First-principles data

formula & symmetry & system & method & remark & result \\
\hline
interstitial oxygen in amorphous indium zinc oxide (In:Zn = 2:1) & - & peroxide dumbbell when relaxed at charge 0, O–In bonds of 2.20/2.26 Å at one end and 2.18/2.26/2.31 Å at the other & DD-PBE0 & a learned potential made the glass; not checked against measurements, and a related check on crystals missed; a single hole may be bound too weakly; one site in one model & trap depth E_c − E_t (0/−1) 0.41 eV; trap depth E_c − E_t (−1/−2) 0.80 eV; trap level E_t − E_v (0/−1) 2.05 eV; trap level E_t − E_v (−1/−2) 1.66 eV \\
ionizing collision of an electron with a free MoSF3 molecule producing MoSF2 + F⁺ + 2e & - & - & CCSD(T)//ωB97X-D3(BJ) & not checked against measurements; some of this molecule's thresholds have a large triples correction & thermodynamic energy threshold E_thr at 0 K 21.91 eV \\
CH3OH(ads) → CH2OH(ads) + H(ads) on Si-terminated CoSi2(111) & - & - & RPBE//rev-vdW-DF2 & - & transition-state energy relative to the adsorbed reactant 1.52 eV; apparent activation barrier, referenced to the gas-phase reactant 1.47 eV \\
Al & Fm-3m & N interstitial at the (111) intrinsic stacking fault & RPBE on rescaled r2SCAN geometries (VASP) & not checked against measurements & minimum segregation energy over the fault sites (E_seg < 0 when bound) -0.032 eV \\
junction of two fcc Ir(111) electrodes with 15.6 O atoms per nm² between them & - & from the lower lead upward, close-packed rows aligned, the leads mutually twinned & PBEsol + Landauer transport & the same calculation in r2SCAN missed its lab check on sharp joins of pure metals; an idealized interface; a lower structure may exist & Sharvin-corrected specific resistance 0.699 fΩ m²; ⟨R⟩, average electron reflection probability 57.0 %; area-normalised Landauer conductance, G/A 0.8154 ×10¹⁵ S/m² \\
the gas-phase insertion TaCl5 + SiH2 → Ta(SiH2Cl)Cl4 & - & - & r2SCAN-D4//ωB97X-D3(BJ) & the same calculation in ωB97M-V missed its lab check on transition metals' reaction enthalpies; the bond is only partly broken in the product & heat of reaction ΔH at 298 K -210.9 kJ/mol \\
otherwise hydrogen-covered (000-1) face of 4H-SiC with bilayer steps & - & reaction SiH2Cl* + H* → SiH2* + HCl(g) (elimination from an adsorbed fragment; the group's Cl leaves with the other site's H, and its Si atom bonds to that site) at an atom of a step's edge and the lower terrace's nearest (Si-SiH2Cl and C-H), A = 2.62 nm² per surface cell & RPBE//r2SCAN+rVV10 & not checked against measurements & energy of reaction to the separated products 1.46 eV; ΔE_rxn (adsorbed products, before desorption) 1.47 eV; desorption energy of the gaseous product -0.01 eV \\
(111) face of silicon with F at a coverage of 0.9 nm⁻² substituting for H in an original termination of one H per outermost atom & - & recoil ejection of SiF from the surface, T = 0 K, supercell area 1.15 nm², one trajectory following a 8.119 eV outward normal recoil of the whole SiF species, with its Si atom 1.63 Å deeper than the topmost atom and 3 Si–Si bonds to the surface & r2SCAN molecular dynamics & - & SiF displacement along the outward normal at t = 10.3 fs 0.58 Å; SiF displacement along the outward normal at t = 19.3 fs 1.02 Å; SiF displacement along the outward normal at t = 32.8 fs 1.54 Å; SiF displacement along the outward normal at t = 49.3 fs 2.04 Å; SiF displacement along the outward normal at t = 68.8 fs 2.53 Å; SiF displacement along the outward normal at t = 92.8 fs 3.03 Å \\
rearranged CuCl2⁺ → CuCl + Cl⁺ (gas phase) & - & - & ωB97M-V//ωB97X-D3(BJ) & not checked against measurements; the double hybrid and the other functionals disagree & E_diss at 0 K 5.07 eV \\
a free-standing (010) film of 6 cation layers cut from monoclinic (P21/c) Hf0.5Zr0.5O2 & - & Hf and Zr in alternate planes, with 1 × (O replaced by NH) on each face per 27 Å² cell & r2SCAN+rVV10 & not checked against measurements & mean nearest-neighbor cation–anion distance in cation layer 1 from the surface (two-face average) 2.107 Å; mean nearest-neighbor cation–anion distance in cation layer 2 from the surface (two-face average) 2.139 Å; mean nearest-neighbor cation–anion distance in cation layer 3 from the surface (two-face average) 2.128 Å \\
hexagonal WC & - & - & HSE06 hybrid DFT & not checked against measurements & (ρ₀λ)_a, constant mean free path 41.1 ×10⁻¹⁶ Ω m²; resistivity–mean free path product for transport along c, constant-λ approximation 38.7 ×10⁻¹⁶ Ω m²; product of bulk resistivity and electron mean free path, averaged over current directions, with constant mean free path 40.2 ×10⁻¹⁶ Ω m² \\
an isolated pair of neutral Ta and W atoms & - & lowest electronic state found, relative to the separate atoms & scalar-relativistic PBE0 & not checked against measurements; lacks spin-orbit coupling, which matters here & interaction energy ΔE_int at 1.8 Å -0.702 eV; interaction energy ΔE_int at 2 Å -3.024 eV \\
organosilicate glass (SiCOH) with two methyl groups to three Si (modelled as Si27C18O45H54) & - & reaction Si-CH3 + HCl → Si-Cl + CH4 of one molecule with one Si-CH3 bond, at one 1.85 Å bond picked as typical, with the attacked Si bonded to 3 O and 1 C, and the leaving C to 3 H and 1 Si at angles of 108°, 112° and 113° to the bond, in the product & r2SCAN+rVV10 & the glass is a bond-switching model & partial charge of the attacked silicon from Bader analysis 3.20 e; q_Bader(Cl of the molecule) -0.77 e \\
SiH2CH2CHCH2* → CH2CHCH2* + SiH2* step on Si-terminated RhSi(011), MnP prototype, with b < a < c & - & - & harmonic transition-state theory on RPBE//rev-vdW-DF2 & no saddle, as the path falls straight to the products & log10 k_fwd (s⁻¹) at 200 °C 12.2; log10 k_fwd (s⁻¹) at 300 °C 12.5; log10 k_fwd (s⁻¹) at 400 °C 12.8; common logarithm of the rate constant of the back reaction in s⁻¹ per site, at 300 °C and unit coverages 9.7 \\
thermal-mode ALD of NbSi2, step 1 Nb(CH3)3Cl2, step 2 SiH2I2, on the Si-terminated NbSi2(10-12) growth surface & - & doses: 10 Pa for 2 s then 100 Pa for 10 s, with 5 s purges & a mean-field microkinetic model on rev-vdW-DF2 (worse than guessing on published processes) & this model missed its lab check; the model has no sink for the precursor's carbon, so any that stays limits growth; some by-products' volatility is assumed; saturation is unsure, as dense layers rebuild the surface; self-limited growth, with solid SiC favoured & net growth per cycle (GPC) of Nb at 200 °C 0.49 atoms/nm²; net growth per cycle (GPC) of Si at 200 °C 0.98 atoms/nm²; net growth per cycle (GPC) of Nb at 400 °C 1.8 atoms/nm²; net growth per cycle (GPC) of Si at 400 °C 3.5 atoms/nm² \\
thermal ALD of Rh on Rh(111) from Rh(EtCp)(CO)2, then N2O & - & doses: 10 Pa for 2 s then 100 Pa for 10 s, with 5 s purges & a mean-field microkinetic model on rev-vdW-DF2 (worse than guessing on published processes) & this model missed its lab check; the model has no sink for the precursor's carbon, so any that stays limits growth; no growth of Rh, with solid C favoured; that may be false, as this functional puts deposition too far uphill; not yet steady & net growth per cycle (GPC) of Rh at 200 °C 0.036 atoms/nm² \\
an isolated pair of neutral Li and Rh atoms & - & lowest electronic state found, head-on collision, by centre-of-mass energy & scalar-relativistic Hartree-Fock & not checked against measurements & distance of closest approach r_0 at E = 1 eV 1.873 Å; distance of closest approach r_0 at E = 3 eV 1.578 Å; distance of closest approach r_0 at E = 10 eV 1.218 Å; distance of closest approach r_0 at E = 30 eV 0.955 Å; distance of closest approach r_0 at E = 100 eV 0.703 Å; distance of closest approach r_0 at E = 300 eV 0.4991 Å \\
Al(acac) adsorbed on Ni(111) & - & acac: acetylacetonate & r2SCAN+rVV10//rev-vdW-DF2 & the same calculation in rev-vdW-DF2 missed its lab check & ΔE_f [Al(s), CH4(g), H2O(g), H2(g) reference] 2.83 eV \\
amorphous 5:1:3 indium-gallium-zinc oxide & - & In atom (neighbours O at 2.15, 2.15, 2.23, 2.24 and 2.32 Å; nearest metal Ga at 2.98 Å; 2.12 Å from the defect) with the most spin in its sphere at an O vacancy (charge +1; the missing O was bonded to 2 In and 2 Zn; nearest metals Zn at 1.7 Å, In at 2.1 Å, In at 2.2 Å, Zn at 2.9 Å and Zn at 3.4 Å) & HSE06 on r2SCAN geometries & a learned potential made the glass; the structure isn't a minimum in HSE06; it may ionize in a larger cell; this form is never the stable one in HSE06 & site-projected s spin magnetisation (PAW sphere) 0.057 electrons; atomic p spin population (PAW sphere) 0.038 electrons; d component of the site-projected spin magnetisation (PAW sphere) 0.010 electrons \\
amorphous In-Ga-Zn oxide (In:Ga:Zn = 3:1:2) & - & Zn atom (bonded to 5 O; 3.96 Å from the defect) at interstitial H (charge +1; as a hydroxyl; nearest metals In at 2.6 Å, In at 2.7 Å, In at 2.8 Å, Ga at 2.8 Å and In at 2.9 Å) & r2SCAN meta-GGA & not checked against measurements; a learned potential made the glass; without the cell's charged background, about 0.2 eV higher per unit of positive charge; with the core hole its sign may differ & Zn 1s binding energy shift without final-state effects, relative to the Zn average in the defect-free film -0.02 eV; Zn 1s binding energy shift without final-state effects, relative to the same atom in the absence of the defect 0.06 eV \\
zinc blende Si0.5Ge0.5 & - & chromium interstitial defect (Cr(i)), ordered phase of the alloy, lowest-energy point on the hopping path & DFT (PBEsol) & a rival form or path lies close; not checked against measurements & diagonal component of the isotropic elastic dipole tensor, P_11 = P_22 = P_33 (charge state +1, E_F at VBM, positive for lattice expansion) 4.4 eV \\
CCN(ads) → C2(ads) + N(ads) on Si-terminated NiSi2(111) & - & - & rev-vdW-DF2 & not checked against measurements & ΔE of reaction with adsorbates at infinite separation 1.32 eV \\
free pair of neutral ruthenium and lead atoms & - & lowest-energy electronic solution found, head-on encounter, energy as E_CM & scalar-relativistic LDA & not checked against measurements; lacks spin-orbit coupling, which matters here & distance of closest approach r_0 at E = 1 eV 1.917 Å; distance of closest approach r_0 at E = 3 eV 1.857 Å; distance of closest approach r_0 at E = 10 eV 1.715 Å; distance of closest approach r_0 at E = 30 eV 1.514 Å; distance of closest approach r_0 at E = 100 eV 1.249 Å \\
O-vacancy defect near the interface of an amorphous SiO2 film on amorphous InGaZnO4 (model #2) & - & 6.6 Å into the amorphous InGaZnO4 from interface 1, total charge +1, reaction: H in the O vacancy → the vacancy + H on a nearby anion & r2SCAN meta-GGA & one path at one site in one model; the products have a lower arrangement; only H's modes are counted; not checked against measurements & forward-barrier shift from zero-point motion with hydrogen -0.053 eV; ZPE correction to the forward barrier (D) -0.037 eV; zero-point correction to the reverse barrier with hydrogen -0.186 eV; change in reverse barrier height due to zero-point energy, D case -0.131 eV; ΔZPE of reaction for H 0.133 eV; reaction ZPE change, products minus reactants, with D 0.094 eV \\